Calculated properties

1. bare m-ZrO2(-111) surface, surface O atom (bonded to 3 Zr, and to Si of the adsorbate; 0.5 Å below the adsorbate-free surface's top heavy atom) beside intact adsorbed SiH2(NHtBu)2, surface coverage 0.75 nm⁻²: r²SCAN+rVV10 O-Zr bond length (min) 2.22 Å, maximum O–Zr bond length 2.39 Å, length of the O-Si bond to the adsorbed species 1.73 Å